Calculated properties

PET-OMat-S (machine-learned potential) gives ordered Mn3In0.5Ga0.5C in Fm-3m, cubic (-1% uniaxial deformation along [001]) an energy relative to the unstrained cell of 0.732 meV/atom and a uniaxial stress, positive in tension of -2.160 GPa.
GFN1-xTB (tight binding) gives ordered Ge0.75Si0.25 in Pmma, orthorhombic (under biaxial strain of +3% in the (010) plane) an energy relative to the unstrained cell of 16.20 meV/atom and a mean in-plane stress, positive in tension of 3.456 GPa.